1. CaMgAu [P4/nmm]: DFT (r2SCAN) wavelength of the dip in R(λ) 750 nm, reflectivity at the dip 65 %
2. V6Mo5Si [Immm]: DFT (r2SCAN) wavelength of the dip in R(λ) 490 nm, reflectivity at the dip 56 %
3. YMg11Ag [C2/m, #12]: DFT (r2SCAN) wavelength of the dip in R(λ) 730 nm, reflectivity at the dip 73 %
4. Sc2Cu3Zn [P6_3/mmc, #194]: DFT (r2SCAN) wavelength of the dip in R(λ) 400 nm, reflectivity at the dip 39 %